First-principles data

compound; space group; theory; atomic volume [A^3/atom]
ordered MoSSe0.5Te0.5; Pm, #6; SevenNet-0+D3(BJ) (machine-learned potential); 20